First-principles data

crystal & space group & system & method & computed E$_g$^dir [eV] \\
\hline
Al$_2$CO & R$\bar{3}$m & P = 12 GPa & HSE & 2.008 \\